According to PBE+D3, Ga$_{3}$PAs$_{2}$ (space group Cm) has a calculated direct gap E$_{g}$,dir of 0.624 eV.